formula & symmetry & system & theory & remark & surface energy [J/m2] \\
\hline
half-Heusler YbPdBi & - & (110) surface, 9.4 Å film & MACE-MPA-0 (machine-learned potential) & - & 0.82 \\
Zr$_4$Al & I4/m, No. 87 & (110) surface, 19.8 Å film & HSE06 & doubtful: it includes the strain energy of another functional's geometry & 2.11 \\
ScCr$_6$Ge$_6$ & P6/mmm, No. 191 & (10-11) surface, 3.8 Å film & r2SCAN & doubtful: the cells may be in different spin or electronic states, so their differences needn't come from the stated change & 1.53 \\
MgAgSn & I4/mmm, No. 139 & (110) surface, 6.8 Å film & N12 & doubtful: it includes the strain energy of another functional's geometry & 0.77 \\
Sc$_2$SbS & R-3m, No. 166 & (10-10) surface, 9.9 Å film & r2SCAN & - & 1.13 \\
IrRh$_2$Pt & R-3m, No. 166 & (11-20) surface, 4.1 Å film & HSE12s & doubtful: it includes the strain energy of another functional's geometry & 2.54 \\
RbCrSe2 & R3m & (11-20) surface, 7.6 Å film & BLYP & doubtful: it includes the strain energy of another functional's geometry & 0.21 \\
Ga$_3$N$_2$P & P3m1, No. 156 & (11-20) surface, 8.5 Å film & r2SCAN & - & 0.72 \\
EuF3 & Pnma & (010) surface, 10.5 Å film & PET-OMat-S (machine-learned potential) & - & 0.33 \\
Ti5Se4 & I4/m & (001) surface, 6.9 Å film & HSEsol & doubtful: it includes the strain energy of another functional's geometry & 1.52 \\
La2RhSn4 & Amm2 & (110) surface, 8.1 Å film & PBEsol & - & 1.05 \\
Hg$_2$Zn$_3$S$_4$Se & Cm, No. 8 & (010) surface, 3.9 Å film & r2SCAN & - & 0.30 \\